{"compound": "CdP2Rb2Sr", "space_group": "Pmc21, #26", "method": "r2SCAN+rVV10", "distance to the next valence band [eV]": 0.00}
{"compound": "GeIn2S4", "space_group": "Pnma, #62", "method": "r2SCAN", "distance to the next valence band [eV]": 0.03}
{"compound": "K2MgSnSe4", "space_group": "I-42m", "method": "r2SCAN+rVV10", "distance to the next valence band [eV]": 0.00}
{"compound": "N4Th2Ti", "space_group": "Cmce, #64", "method": "r2SCAN", "distance to the next valence band [eV]": 0.01}
{"compound": "AgOP2Y2", "space_group": "C2/m, #12", "method": "r2SCAN", "distance to the next valence band [eV]": 0.00}
{"compound": "Rb2AsP2", "space_group": "Fmmm", "method": "r2SCAN+rVV10", "distance to the next valence band [eV]": 0.92}
{"compound": "Fr2KTmCl6", "space_group": "Fm-3m", "method": "r2SCAN+rVV10", "distance to the next valence band [eV]": 0.00}
{"compound": "C24H19NO5S", "space_group": "P1, #1", "method": "r2SCAN+rVV10", "distance to the next valence band [eV]": 0.27}
{"compound": "KNb13O33", "space_group": "C2/m, #12", "method": "r2SCAN", "distance to the next valence band [eV]": 0.21}
{"compound": "C14H13BrF4N2O", "space_group": "P-1", "method": "r2SCAN+rVV10", "distance to the next valence band [eV]": 0.00}
{"compound": "LiTlPdO4", "space_group": "Imma", "method": "r2SCAN", "distance to the next valence band [eV]": 0.12}
{"compound": "C33H34BLiN2O6", "space_group": "P1, #1", "method": "r2SCAN+rVV10", "distance to the next valence band [eV]": 0.04}
{"compound": "As4Ba9S15", "space_group": "R3m, #160", "method": "r2SCAN+rVV10", "distance to the next valence band [eV]": 0.00}
{"compound": "Ca6N2Te3", "space_group": "R-3c, #167", "method": "r2SCAN+rVV10", "distance to the next valence band [eV]": 0.32}
{"compound": "C6H7NO3S", "space_group": "Pca21, #29", "method": "r2SCAN+rVV10", "distance to the next valence band [eV]": 0.00}
{"compound": "O7Sr2V2", "space_group": "P-1, #2", "method": "r2SCAN", "distance to the next valence band [eV]": 0.09}
{"compound": "HgP2", "space_group": "R3m, #160", "method": "r2SCAN+rVV10", "distance to the next valence band [eV]": 1.92}
{"compound": "BiSe3Sr", "space_group": "C2/m, #12", "method": "r2SCAN+rVV10", "distance to the next valence band [eV]": 0.30}
{"compound": "InO6PdTa", "space_group": "P42nm, #102", "method": "r2SCAN", "distance to the next valence band [eV]": 0.00}
{"compound": "Bi2Po2S", "space_group": "R-3m, #166", "method": "r2SCAN+rVV10", "distance to the next valence band [eV]": 0.46}
{"compound": "HgSO4·3H2O", "space_group": "Cc, #9", "method": "r2SCAN+rVV10", "distance to the next valence band [eV]": 0.05}
{"compound": "Cu2Se4SiSr", "space_group": "I222, #23", "method": "r2SCAN", "distance to the next valence band [eV]": 1.42}
{"compound": "CdCl6Na2Pd", "space_group": "P1, #1", "method": "r2SCAN+rVV10", "distance to the next valence band [eV]": 0.39}
{"compound": "C14H10N8S2", "space_group": "P-1", "method": "r2SCAN+rVV10", "distance to the next valence band [eV]": 0.06}
{"compound": "Mg4O9Sb2", "space_group": "P-1, #2", "method": "r2SCAN", "distance to the next valence band [eV]": 0.02}
{"compound": "C20H22F4I2N4O2", "space_group": "P-1, #2", "method": "r2SCAN+rVV10", "distance to the next valence band [eV]": 0.06}
{"compound": "LaO3PdRb", "space_group": "C2/m, #12", "method": "r2SCAN", "distance to the next valence band [eV]": 0.10}
{"compound": "LaSiTe3", "space_group": "P21/c, #14", "method": "r2SCAN+rVV10", "distance to the next valence band [eV]": 0.00}
{"compound": "K2Na4BiSb", "space_group": "P-6m2", "method": "r2SCAN+rVV10", "distance to the next valence band [eV]": 0.00}
{"compound": "WTeO6", "space_group": "R-3", "method": "r2SCAN", "distance to the next valence band [eV]": 0.00}
{"compound": "O24Pb8Ti3Zr5", "space_group": "Pm, #6", "method": "r2SCAN", "distance to the next valence band [eV]": 0.04}
{"compound": "AgAlHg2S4", "space_group": "I-42m, #121", "method": "r2SCAN", "distance to the next valence band [eV]": 0.09}